Calculations on an Al atom (bonded to 5 O at 1.80 to 1.99 Å; 3.2 Å from the defect's centre; 0.1 Å into the amorphous InGa3Zn2O8 from the interface) at an O vacancy with added S (charge +2; 1.4 Å into the amorphous InGa3Zn2O8 from the interface) in a stack of a-Al2O3/a-InGa3Zn2O8 stack with PBEsol ΔSCF on HSE06 geometries (remark: atoms' shifts narrowly missed their lab check; one small model of the interface; includes a wider rearrangement of the stack; an unsure alignment; atoms move off their sites; the frozen core made Al's shifts 12% off in test molecules; includes this model's interface dipole) yield a core-level Al 2p binding-energy shift (relative to the mean line inside the amorphous Al2O3 without the defect) of 0.53 eV, an initial-state part of the Al 2p shift (relative to the mean line inside the amorphous Al2O3 without the defect) of 0.83 eV and a final-state (screening) part of the Al 2p shift (relative to the mean line inside the amorphous Al2O3 without the defect) of -0.30 eV.
With r²SCAN ΔSCF on HSE06 geometries, we obtain for an Al atom (bonded to 2 H at 1.75 to 1.87 Å and 4 O at 1.84 to 1.91 Å; bonded to the added H; 0.3 Å into the amorphous Al2O3 from the interface) at an O vacancy with added 2 H (charge 0; 1.3 Å into the amorphous Al2O3 from the interface) in a stack of amorphous Al2O3 on amorphous SiO2 (remark: atoms' shifts narrowly missed their lab check; one small model of the interface; the frozen core made Al's shifts 12% off in test molecules) a core-level Al 2p binding-energy shift (relative to the mean line inside the amorphous Al2O3 without the defect) of 0.02 eV.
Calculations on the aluminum–vacancy complex (Al_Zn–V_Zn) in zinc-blende ZnSe (charge -1, atom: Al with 4 Se at 2.35 to 2.43 Å, part of the defect) with PBEsol ΔSCF on r²SCAN geometries (remark: such values missed their lab check, which had only other elements) yield a core-level Al 2p binding-energy shift (relative to Al on Zn's site at charge +1) of -0.75 eV.
Calculations on the aluminum–lanthanum complex (Al_Zr–La_Zr) in m-zirconia (charge -2, atom: Al with 6 O at 1.84 to 2.11 Å, part of the defect) with PBEsol ΔSCF on r²SCAN geometries (remark: such values missed their lab check, which had only other elements) yield a core-level Al 2p binding-energy shift (relative to Al on Zr's site at charge -1) of -0.39 eV.
Calculations on an Al atom (bonded to 1 H at 1.69 Å and 4 O at 1.80 to 1.88 Å; bonded to the added H; 1.7 Å into the amorphous Al2O3 from the interface at the Ga face (0001) of Al0.25Ga0.75N) at interstitial H (charge -1; 0.3 Å into the amorphous Al2O3 from the interface at the Ga face (0001) of Al0.25Ga0.75N) in a stack of Al2O3-on-Al0.25Ga0.75N heterostructure with (0001) substrate orientation with r²SCAN ΔSCF on HSE06 geometries (remark: atoms' shifts narrowly missed their lab check; one small model of the interface; the glass has partly ordered; the frozen core made Al's shifts 12% off in test molecules) yield a core-level Al 2p binding-energy shift (relative to the same atom without the defect) of -1.02 eV.
With HSE06 ΔSCF on HSE06+D3(BJ) geometries, we obtain for an Al atom (bonded to 4 O at 1.81 to 1.85 Å and 1 F at 2.04 Å; bonded to the added F; 3.0 Å into the amorphous Al2O3 from the interface) at an O dangling bond (backed by two Al) with F in place of the O (charge 0; 2.0 Å into the amorphous Al2O3 from the interface) in a stack of monolayer MoS2 capped with amorphous Al2O3 (remark: atoms' shifts narrowly missed their lab check; one small model of the interface; the frozen core made Al's shifts 12% off in test molecules) a core-level Al 2p binding-energy shift (relative to the mean line inside the amorphous Al2O3 without the defect) of 0.31 eV.
With HSE06 ΔSCF, we obtain for an Al atom (bonded to 4 N at 1.80 to 1.91 Å; 1.8 Å from the defect's centre; 1.4 Å into the Al0.25Ga0.75N from the interface at the N face (000-1) of Al0.25Ga0.75N) at an N dangling bond (backed by two Al and one Ga) (charge -1; 1.1 Å into the Al0.25Ga0.75N from the interface at the N face (000-1) of Al0.25Ga0.75N) in a stack of SiO2/Al0.25Ga0.75N (polar faces) (remark: atoms' shifts narrowly missed their lab check; one small model of the interface; the frozen core made Al's shifts 12% off in test molecules) a core-level Al 2p binding-energy shift (relative to the same atom without the defect) of -1.09 eV.
Calculations on the aluminum–yttrium complex (Al_Hf–Y_Zr) in ordered Hf0.5Zr0.5O2 (Pc) (polar orthorhombic phase, Hf and Zr in alternate (001) planes, charge -2, atom: Al with 6 O at 1.86 to 2.11 Å, part of the defect) with r²SCAN ΔSCF (remark: such values missed their lab check, which had only other elements) yield a core-level Al 2p binding-energy shift (relative to Al on Hf's site at charge -1) of -0.19 eV, an initial-state part of the Al 2p shift (relative to Al on Hf's site at charge -1) of -0.20 eV and a final-state (screening) part of the Al 2p shift (relative to Al on Hf's site at charge -1) of 0.01 eV.